First-principles data

With PET-OMat-S (machine-learned potential), we obtain for Ni3Pd3Sn2 (space group Pmm2) a B0 of 152 GPa. With DFT-r2SCAN, we obtain for KCdSb (space group #129) (under biaxial strain of -1% in the (001) plane) an elastic strain energy of 1.319 meV per atom and an average in-plane stress (tensile positive) of -0.581 GPa.